Simulation summary

[G0W0@ωB97X-D3(BJ)//ωB97X-D3(BJ)] gaseous MoMeCl3, name: trichloro(methyl)molybdenum (remark: not checked against measurements): negative of the energy of occupied level 7 relative to vacuum, counted from the highest, degenerate levels grouped = 12.7 eV, negative of the energy of occupied level 8 relative to vacuum, counted from the highest, degenerate levels grouped = 13.1 eV, negative of the energy of occupied level 9 relative to vacuum, counted from the highest, degenerate levels grouped = 13.6 eV, negative of the energy of occupied level 10 relative to vacuum, counted from the highest, degenerate levels grouped = 13.8 eV, negative of the energy of occupied level 11 relative to vacuum, counted from the highest, degenerate levels grouped = 14.9 eV, negative of the energy of occupied level 12 relative to vacuum, counted from the highest, degenerate levels grouped = 22.6 eV
[r²SCAN] In2O3 with an amorphous structure, In atom (bonded to 6 O; 3.44 Å from the defect) at an O vacancy holding two H (charge 0; as two H on metals; the missing O was bonded to 4 In; nearest metals In at 2.1 Å, In at 2.2 Å, In at 2.4 Å, In at 2.9 Å and In at 3.9 Å) (remark: not checked against measurements; a learned potential made the glass; with the core hole its sign may differ): In 1s binding energy shift without final-state effects, relative to the In average in the defect-free film = 0.21 eV, ΔEB(In 1s, initial state) with respect to the same site in the defect-free cell = -0.11 eV
[RPBE//rev-vdW-DF2] dissociation of adsorbed CH3C(CH2)N into adsorbed CH3CN and CH2 on Si-terminated CoSi2(111) with 5.4 preadsorbed N atoms per nm², in-plane cell area 1.12 nm² (remark: the layer has a lower arrangement that the search missed; the barrier may be too high, as the path starts above the reactants' lowest state; the surface itself rearranges; may include a further rebuilding of the surface; the layer is metastable): transition-state energy relative to that on the clean surface, both referenced to the gas phase = 0.01 eV
[r²SCAN+rVV10//rev-vdW-DF2] loss of H from Mo((CH3)3CN)2(NH3)* to give Mo((CH3)3CN)2(NH2)* + H* on Mo/N-terminated β-Mo2N(001) (remark: this method puts whole depositions too far uphill; the program warned about an electronic state): reaction energy with each species adsorbed separately = -0.86 eV
[GGA-PBEsol] titanium nitride (Fm-3m), ordered substitutional alloy with Ir occupying 1/8 of the Ti sites, neutral Ti7IrN8 cell of symmetry Fm-3m, in tension along [100], other stresses relaxed (remark: not checked against measurements; earlier instabilities weren't tested; the pure host has one before its peak): ideal tensile strength (first maximum of the true stress) = 26.1 GPa, engineering strain corresponding to the ideal tensile strength = 22.5 %, Δσ_ideal/σ_ideal(pure host) = -26.5 %
[BEEF-vdW on rescaled rev-vdW-DF2 geometries] substitutional Zr at the Ti site 4.0 Å below the Al-terminated Al3Ti(110) surface (remark: the same calculation in rev-vdW-DF2 missed its lab check on pure metals): energy to replace one titanium atom with zirconium using the elemental solids as reservoirs = -0.09 eV
[r²SCAN] tungsten disulfide, W primary knock-on atom (PKA), 2H polytype, 6-fold S-coordinated, 150-atom supercell at 0 K, r2SCAN+rVV10 lattice constants, recoil along [1 -0.71 -0.29 -0.73], 24° from the nearest bond direction, impact parameter 1.0 Å to the S atom 2.2 Å ahead, single trajectory at a 18.8 eV recoil (remark: not checked against measurements): E_stored (relaxed defect configuration) = 9.56 eV
[r²SCAN + T-matrix and Boltzmann transport] diamond cubic silicon, substitutional Cl, q = +2, S = 1/2, n_def = 1 × 10²⁰ cm⁻³, no scattering by free electrons or holes (remark: this method missed its lab check on dopants that give free carriers; leaves out scattering by the defect's spin or reorientation; rough, as an atom is too loosely held to be harmonic; its structure depends on the supercell's size): average inverse relaxation time for phonon-defect scattering at 1 THz = 14 ns⁻¹, average inverse relaxation time for phonon-defect scattering at 1.5 THz = 170 ns⁻¹, average inverse relaxation time for phonon-defect scattering at 2 THz = 20 ns⁻¹, average inverse relaxation time for phonon-defect scattering at 3 THz = 130 ns⁻¹, average inverse relaxation time for phonon-defect scattering at 4 THz = 180 ns⁻¹, average inverse relaxation time for phonon-defect scattering at 6 THz = 110 ns⁻¹
[r²SCAN+rVV10] a single Ta adatom on Fe(100) (remark: this method missed its lab check on metal adatoms): E_ads (vs. isolated atom, negative = bound) = -6.424 eV
[r²SCAN+rVV10] GaAs (110) surface, bare before adsorption, with 3.0 × 10¹⁴ Br atoms/cm² adsorbed, surface area of 1.35 nm² per cell (remark: a rebuilt layer, which a real surface needn't reach): Bader charge state (average net charge) of newly added Br attached to 1 Ga = -0.53 e, ⟨d(Br–Ga)⟩ for added Br bonded to 1 Ga = 2.313 angstrom
[r²SCAN-D4//ωB97X-D3(BJ)] gas-phase dissociative ionization e⁻ + NbO(OH)(OiPr)2 → Nb(OH)(OiPr)2 + O⁺ + 2 e⁻ (remark: not checked against measurements; a ground state's spin is unsure): minimum energy thermochemically required for the reaction at 0 K = 21.80 eV
[HSE06-D3(BJ)//r²SCAN+rVV10] amorphous Si3N4 with 4.3 F and 4.3 NH per nm², etch step (*N)2(*NH)SiF + HF(g) → (*N)2SiF2···*NH2 (HF adding across the Si-N back bond (to *NH)), at the Si that starts bonded to F at 1.59, N at 1.69, N at 1.80 and N at 1.84 Å, 1.16 nm² cell (remark: not checked against measurements; its edge-sharing tetrahedra may be unusually reactive; one patch of a glass that a learned potential made; one site of one small amorphous model; other bonds change too; the surface is metastable, as it has a lower form): ΔE (separated reactants → product) = -2.69 eV